First-principles data

wurtzite ZnO (space group P63mc, No. 186), Li-Na pair (Li_Zn–Na_Zn), charge -1, spin 1/2, about C1 symmetry, nucleus: O with 1 Li at 1.93 Å and 3 Zn at 1.93 to 1.95 Å, 2.92 Å from the atom with the most spin | hybrid DFT (HSE06) | PAW-sphere p spin population of the atom: 0.047 electrons
splitting of surface-bound SiH2I2 into surface-bound SiH2I and I on the Co/Si-terminated (100) face of CoSi already carrying 3.4 CO adsorbates per square nanometer, slab area 1.17 × 10⁻¹⁴ cm² per cell | r²SCAN+rVV10//rev-vdW-DF2 (remark: the same calculation in rev-vdW-DF2 missed its lab check on clean surfaces' barriers; the slab's lower magnetic state isn't used) | reverse activation barrier from the separately adsorbed products: 1.35 eV | apparent activation energy relative to the gas-phase reactant: -2.13 eV | ETS(covered) − ETS(clean), both relative to the gas phase: 0.46 eV
first transition state of Si-O bond breaking in the wet etching of SiO2 by aqueous OH⁻ (cluster model Si(OSiH3)F2-OSiH3), 2 further explicit waters, etchant at 1 mol/L, associative path; at this point: Si-O forms and H transfer | B3LYP-D4/C-PCM | d(Si–O) for the bond to the leaving group: 1.609 Å | imaginary frequency magnitude: 473 1/cm | r(Si–O, forming): 2.481 Å | angle between the forming bond and the leaving-group bond: 81 °
dissociation of adsorbed SiH3CH3 into adsorbed CH3 and SiH3 on the (110) surface of tetragonal MoSi2, Mo/Si-terminated | harmonic transition-state theory on optB88-vdW//rev-vdW-DF2 (remark: the same calculation in rev-vdW-DF2 missed its lab check on barriers) | log10 k_fwd (s⁻¹) at 200 °C: -0.2 | log10 k_fwd (s⁻¹) at 300 °C: 1.9 | log10 k_fwd (s⁻¹) at 400 °C: 3.4 | log10 kb (s⁻¹ per site, unit coverages) at 300 °C: 6.9 | log10 of the reactive sticking coefficient at 300 °C: -3.4
the reaction Ru(CO)4* → Ru(CO)3* + CO* on Ru/Si-terminated CsCl-type RuSi(110) precovered with 16.5 Ru per nm², 0.97 nm² cell | rev-vdW-DF2 (remark: the program warned about an electronic state) | Ru-C bond length in the transition state (breaking bond): 2.69 Å | magnitude of the TS imaginary frequency with the slab atoms held fixed: 75 1/cm | q_Bader(ads) at the TS: -1.20 e | ZPE correction to the forward barrier: -0.01 eV
the reaction CH3OH* → CH2OH* + H* on Ru(10-15) precovered with 1.8 (EtCp) per nm², 1.69 nm² cell | RPBE//rev-vdW-DF2 (remark: not checked against measurements) | reaction energy with each species adsorbed separately: -0.29 eV
wurtzite AlN, B-Y pair (B_Al–Y_Al), charge 0, Cs symmetry, local vibrational mode: the highest of 3, mainly a stretch of N-B | DFT (r2SCAN) | kinetic energy distribution (KED) fraction for the B atom in the defect: 0.61 | fractional contribution to the kinetic energy of the mode from one nitrogen atom located 1.47 Å from the defect boron: 0.30 | angle between the c axis and the displacement of the defect B atom: 10 °
the reactant complex of the gas-phase abstraction Cu(hfac)(vtms) + OH → Cu(Si(CH2)(CH3)2(CHCH2))(hfac) + H2O, doublet; hfac: hexafluoroacetylacetonate, vtms: vinyltrimethylsilane, SiC5H12 | ωB97M-V//ωB97X-D3(BJ) (remark: not checked against measurements) | ΔH_298 with respect to the isolated reactants: -141.2 kJ mol⁻¹